Computed values

Q: What does r²SCAN give for HfTiGa4Al6 (I-42m, #121) (remark: doubtful: the cell and its end members may not have kept one structure)?
A: The energy of mixing from HfGa2Al3 and TiGa2Al3 in the P-4m2 structure is 5.933 meV/atom.